formula	symmetry	case	functional	remark	ΔE<sub>f</sub> [eV]
orthorhombic Ca1 Zn1	Cmcm	neutral interstitial calcium, 24-atom supercell, Ca-rich conditions	DFT (PBEsol)	-	1.75
tetragonal P2 Ru2 Sc1	I4/mmm	neutral ruthenium vacancy defect, 25-atom cell, μ<sub>i</sub> = μ<sub>i</sub>(pure element)	HSE06 hybrid DFT	doubtful: it includes the strain energy of another functional's geometry	2.19
RhGaSe3	-	neutral Se vacancy (next to 1 Ga and 3 Rh) in a sheet, 20-atom cell, from the pure elements	DFT-LDA	doubtful: it includes the strain energy of another functional's geometry	2.53
tetragonal ordered BaIn<sub>2.5</sub>Al<sub>1.5</sub>	P-4m2	neutral indium vacancy defect (site 3 of 4), 30-atom cell, μ<sub>i</sub> = μ<sub>i</sub>(pure element)	DFT (PBEsol)	-	1.22